First-principles data

Q: What does LDA give for a (001) film of Al3Fe4 (about 10 Å thick ({100} on the underlying cubic axes))?
A: The density of states N(E) averaged over approximately EF ± 0.2 eV is 0.844 states/eV per atom, the spin polarization around the Fermi energy is -10.99 % and the largest single-site spin moment (m_max) is 1.852 μB.

Q: What does sX-LDA give for the (0001) surface plane of LaMg3 (P6_3/mmc, hexagonal) (5.2 Å film)?
A: The density of states N(E) averaged over approximately EF ± 0.2 eV is 1.100 states/eV per atom.

Task: estimate the r2SCAN+D3(BJ) result for a sheet of MoNbSe3Te (Pmn2_1, orthorhombic) (1 layer).
Answer: density of states N(E) averaged over approximately EF ± 0.2 eV 0.761 states/eV per atom

Q: What does HSE06 give for the (100) surface plane of SnIn4Te5 (I4/mmm, tetragonal) (8.8 Å film)?
A: The density of states N(E) averaged over approximately EF ± 0.2 eV is 0.350 states/eV per atom.

Task: estimate the r2SCAN result for the (001) surface plane of Nb5Ta6 (C2/m, monoclinic) (6.2 Å film).
Answer: density of states N(E) averaged over approximately EF ± 0.2 eV 1.051 states/eV per atom

Task: estimate the r2SCAN+rVV10 result for the (100) surface plane of Cu5Co2 (Immm, orthorhombic) (6.1 Å film) (remark: doubtful).
Answer: density of states N(E) averaged over approximately EF ± 0.2 eV 0.448 states/eV per atom and spin polarization around the Fermi energy -10.40 %

Q: What does r2SCAN+SOC give for the (100) surface plane of HfSc2Ge2 (P4/mbm, tetragonal) (14.2 Å film)?
A: The density of states N(E) averaged over approximately EF ± 0.2 eV is 1.033 states/eV per atom.

Task: estimate the HSEsol result for PdSrSi3 (I4mm, tetragonal).
Answer: density of states N(E) averaged over approximately EF ± 0.2 eV 0.289 states/eV per atom

Task: estimate the HSE06 result for the (10-10) surface of Pd6SnTe2 (P-62m) (12.9 Å film).
Answer: density of states N(E) averaged over approximately EF ± 0.2 eV 0.298 states/eV per atom

Task: estimate the HSE06 result for the (110) surface plane of TlHg (Pm-3m, cubic) (5.3 Å film).
Answer: density of states N(E) averaged over approximately EF ± 0.2 eV 0.520 states/eV per atom

Task: estimate the r2SCAN+D3(BJ) result for a sheet of TiZrTe4 (C2/m, monoclinic) (2 layers).
Answer: density of states N(E) averaged over approximately EF ± 0.2 eV 0.270 states/eV per atom

Task: estimate the SG4 result for the (100) surface plane of TiHf2Ge2 (P4/mbm, tetragonal) (10.3 Å film).
Answer: density of states N(E) averaged over approximately EF ± 0.2 eV 1.064 states/eV per atom

Task: estimate the r2SCAN+rVV10 result for the (010) surface plane of GaCuV2 (P2_1/m, monoclinic) (4.7 Å film).
Answer: density of states N(E) averaged over approximately EF ± 0.2 eV 0.683 states/eV per atom

Task: estimate the r2SCAN result for AlNiRhMn (F-43m, cubic).
Answer: density of states N(E) averaged over approximately EF ± 0.2 eV 0.287 states/eV per atom, ⟨vF⟩ 6.602 10⁵ m/s, spin polarization around the Fermi energy 28.17 % and largest single-site spin moment (m_max) 3.766 μB

Task: estimate the HSE06 result for CoRu7 (P-6m2, hexagonal).
Answer: density of states N(E) averaged over approximately EF ± 0.2 eV 0.632 states/eV per atom, spin polarization around the Fermi energy -3.82 % and largest single-site spin moment (m_max) 2.178 μB

Q: What does PBEsol give for the (10-10) surface plane of In3PAs2 (P-3m1, trigonal) (13.7 Å film)?
A: The density of states N(E) averaged over approximately EF ± 0.2 eV is 0.512 states/eV per atom.

Task: estimate the optB88-vdW result for the (001) surface of Ca3RhCu (Pmmn) (12.9 Å film).
Answer: density of states N(E) averaged over approximately EF ± 0.2 eV 0.415 states/eV per atom

Task: estimate the HSE06 result for the (100) surface plane of Bi3La (I4/mmm, tetragonal) (9.4 Å film).
Answer: density of states N(E) averaged over approximately EF ± 0.2 eV 0.479 states/eV per atom

Q: What does HSE06 give for the (001) surface plane of VHfGe (P4/nmm, tetragonal) (21.6 Å film)?
A: The density of states N(E) averaged over approximately EF ± 0.2 eV is 0.535 states/eV per atom.

Task: estimate the r2SCAN+SOC result for BiRuSc2 (P4/mmm, tetragonal) (remark: doubtful).
Answer: density of states N(E) averaged over approximately EF ± 0.2 eV 0.254 states/eV per atom and ⟨vF⟩ 6.697 10⁵ m/s

Task: estimate the r2SCAN+D3(BJ)-ATM+SOC result for the (100) surface of LaAgCuGe2 (I-4m2) (6.4 Å film) (remark: doubtful).
Answer: density of states N(E) averaged over approximately EF ± 0.2 eV 0.448 states/eV per atom

Q: What does r2SCAN give for AlAu3Pd4 (I4/mmm, tetragonal)?
A: The density of states N(E) averaged over approximately EF ± 0.2 eV is 0.191 states/eV per atom.

Task: estimate the WC result for the (100) surface plane of Hf6C3N2O (C2/m, monoclinic) (13.7 Å film).
Answer: density of states N(E) averaged over approximately EF ± 0.2 eV 0.232 states/eV per atom

Q: What does PBEsol give for the (110) surface of B2 ScZn (Pm-3m) (4.7 Å film)?
A: The density of states N(E) averaged over approximately EF ± 0.2 eV is 1.606 states/eV per atom.